InAl3P4 in P-43m, Pd on Al's site, an ordered alloy | HSE06 | distance from the Pd atom to its nearest neighbour, P (charge -2): 2.38 Å | displacement of the Pd atom from the lattice site (charge -2): 0.01 Å